According to an optimally tuned hybrid (PBE-based), Ag2InGaSe4 (I-4) has an optimally tuned α_SR of 30.7 % and a position variance ⟨r²⟩ − ⟨r⟩² of the tuning Wannier function of 2.53 Å². At the r²SCAN+rVV10 level, InSn6Te8 (R-3) shows a mean atomic volume of 34.1 A^3/atom.